Compound  Symmetry  System  Theory  Remark  Result
a-InGaZnO (In:Ga:Zn = 2:1:1)  -  O atom (neighbours Ga at 1.97 Å (which has 4 O), In at 2.19 Å (5 O), In at 2.24 Å (6 O), In at 2.34 Å (6 O)), sample 2, generated by quenching, no defect introduced, smeared by 1 eV, energy axis anchored to the peak position measured for ZnO  r2SCAN with half a core hole  not checked against measurements; a learned potential made the glass  O K-edge absorption intensity at the top of peak 1 of 3 (as a cross section) 1.04 Mb; σ_peak (O K-edge, 2nd of 3 peaks) 1.27 Mb; absolute height of the 3rd of 3 oxygen K-edge absorption peaks 0.52 Mb
SiC (silicon carbide)  P63mc  knocked-on silicon atom, 4H polytype, PKA on one of the inequivalent sites with 4 C nearest neighbors, 192-atom supercell at 0 K, recoil along [0.83 -1 0.17 -0.06], 51° from the direction to a bonded neighbor, impact parameter 0.6 Å with the C atom 3.6 Å ahead, single trajectory at a PKA energy of 51.4 eV  r2SCAN molecular dynamics  -  E_kin of the PKA at 36.64 fs 0.88 eV; E_kin of the PKA at 55.07 fs 0.67 eV; E_kin of the PKA at 82.13 fs 0.08 eV; E_kin of the PKA at 123.72 fs 1.63 eV; E_kin of the PKA at 185.9 fs 0.66 eV; E_kin of the PKA at 276.83 fs 0.28 eV
alpha-quartz SiO2  P3221  N on O's site next to interstitial H, charge +1, spin 1/2, about C1 symmetry, nucleus: O with 2 Si at 1.59 to 1.63 Å, 2.62 Å from the atom with the most spin  DD-PBE0 on HSE06 geometries  -  a_iso(¹⁷O) -6.45 MHz; ¹⁷O axial hyperfine parameter b with A∥ = a + 2b -3.26 MHz; oxygen-17 quadrupole coupling constant (QCC) -5.28 MHz; integrated spin magnetization in the atom's Voronoi volume 0.015 electrons
sigma-5 (210)[001] symmetric tilt grain boundary in fcc Ir with C impurity  -  energetically preferred interstitial position, 0.83 nm² of boundary area per solute atom  r²SCAN  this method missed its lab check  E_seg relative to an interstitial site in bulk Ir (negative if bound) -1.70 eV
bare non-crystalline InGaZnO4  -  N atom (bonded to 2 C and Zr, and to Zn of the surface) of intact adsorbed Zr(NMe2)4, 0.86 nm⁻² coverage  PBEsol ΔSCF on r2SCAN+rVV10 geometries  not checked against measurements; one small patch, and a learned potential made the glass; partly dissociated, with a bond stretched by over 18%  ΔEb(N 1s) vs. gas-phase Zr[N(CH3)2]4 (N bonded to 2 C and Zr) 1.44 eV
the reaction Hacac* → acac* + H* on Mo(321)  -  Hacac: acetylacetone (enol), acac: acetylacetonate  RPBE//rev-vdW-DF2  not checked against measurements  reaction energy with each species adsorbed separately -1.01 eV
ZnO (zinc oxide)  -  N_{O}-N_{O}, charge +1, spin 1/2, about C1 symmetry, nucleus: N with 1 N at 1.18 Å and 2 Zn at 2.10 to 2.16 Å, part of the defect and with the most spin  PBEsol on HSE06 geometries  this charge is never the stable one  ¹⁴N Fermi contact hyperfine constant 4.55 MHz; nitrogen-14 anisotropic hyperfine parameter (A∥ − a)/2 20.1 MHz; e²Qq/h (¹⁴N) 4.28 MHz; integrated spin magnetization in the atom's Voronoi volume 0.363 electrons
NiAl  Pm-3m  free-standing 1.07 nm thick (111) film, 13 atomic layers, both faces Al-terminated  r²SCAN  this method missed its lab check on elements' work functions  Φ 4.20 eV
In-O bond breaking by F⁻(aq) in In2O3 modeled as an In(OH)2(H2O)-OIn(OH)2(H2O) cluster  -  extra explicit waters: 3, etchant: 1 M, path: new group binds to the metal first  r2SCAN-D4/SMD//B3LYP-D4  this method missed its lab check; the metal has fewer neighbors than in many solids, so may react far more easily than its film; the metal may hold too few waters; ωB97M-V's barriers on metals are below measured ones; forms with a further bridge, which can be much lower, were left out  largest free energy barrier at 25 °C measured from the reactants or any preceding minimum 28.3 kJ/mol; log10 k (Eyring, per bond, k in s⁻¹, 25 °C, 1 M etchant) 7.8
gas-phase dissociative electron attachment e⁻ + SiH3(StBu) → SiH2(StBu) + H⁻  -  -  B2GP-PLYP-D3(BJ)//ωB97X-D3(BJ)  not checked against measurements  thermochemical threshold at 0 K 3.18 eV
TS2 for Ge–Si cleavage in GeH(SiH3)2-SiH3 (SiGe cluster model) by F⁻ in water  -  3 further explicit waters, etchant at 1 mol/L, direct path with no adduct; at this point: H transfer  B3LYP-D4/C-PCM  -  r(Ge–Si_leaving) 4.177 angstrom; abs(ν_imag) 950 1/cm
CHCCHCCCHCHO adsorbed on Ru(10-11)  -  -  detailed balance with unit sticking on r2SCAN+rVV10//rev-vdW-DF2  the same calculation in rev-vdW-DF2 missed its lab check on binding energies  log10 of the desorption rate constant in s⁻¹ at 200 °C -68.6; log10 of the desorption rate constant in s⁻¹ at 300 °C -52.9; log10 of the desorption rate constant in s⁻¹ at 400 °C -41.8